crystal  space group  method  volume [Å³/atom]
Co₆FePt  P4/mmm  PBEsol  11
Ge₃Mo₂Si₅W₂  Pm  PBEsol  14
SbBP2  P-3m1  PBE+D3(BJ)  17
AsGaInP  Cm  PBE  25